Computed values

[LAK] CoGe [F-43m]: electronic density of states near the Fermi level (within about 0.2 eV) = 0.624 states/eV per atom, mean Fermi velocity ⟨v_F⟩ = 4.898 10⁵ m/s, energy difference ΔE with respect to the P213 phase = 643.6 meV per atom
[GGA-PBEsol] φ-AgIn2, +1.6% biaxial strain in the (001) plane (remark: doubtful: the k-mesh, or the interpolation on it, may be too coarse): electronic density of states near the Fermi level (within about 0.2 eV) = 0.420 states/eV per atom
[PBE+D3(BJ)] hexagonal SbNbP2I2 [P-6m2], on the lattice of SbNbP2Br2: electronic density of states near the Fermi level (within about 0.2 eV) = 0.517 states/eV per atom
[GGA-PBE] Bi [Fm-3m]: electronic density of states near the Fermi level (within about 0.2 eV) = 0.717 states/eV per atom, mean Fermi velocity ⟨v_F⟩ = 12.72 10⁵ m/s
[GGA-PBE] monoclinic RuNi3Ge2Si2 [Pm], -3% biaxial strain in the (001) plane, other dimensions held: electronic density of states near the Fermi level (within about 0.2 eV) = 0.249 states/eV per atom, elastic strain energy = 30.06 meV per atom, half-trace of the in-plane stress tensor (compression negative) = -12.91 GPa
[r2SCAN meta-GGA] tetragonal TiSiN [I41md], +1.6% biaxial strain in the (001) plane, other dimensions held: electronic density of states near the Fermi level (within about 0.2 eV) = 0.246 states/eV per atom, DOS spin polarization near E_F = 37.28 %, maximum atom-resolved spin moment = 0.758 μ_B, elastic strain energy = 6.316 meV per atom, half-trace of the in-plane stress tensor (compression negative) = 5.495 GPa
[GGA-PBE] orthorhombic TiNbAl4 [Amm2]: electronic density of states near the Fermi level (within about 0.2 eV) = 0.636 states/eV per atom
[GGA-PBEsol] cubic vanadium carbide, at 6 GPa: electronic density of states near the Fermi level (within about 0.2 eV) = 0.536 states/eV per atom, mean Fermi velocity ⟨v_F⟩ = 4.855 10⁵ m/s